Simulation summary

Compound; Space group; Method; Mean separation ⟨d⟩ between phosphorus and its 6 closest neighbors [Å]
Sc₈C₄Sb₂AsP; Imm2, #44; DFT-PBEsol; 2.723
Sc₄As₂PS; Imma, #74; DFT (r2SCAN); 2.686
In₁₂C₂P₃N; P1, #1; DFT (r2SCAN); 2.692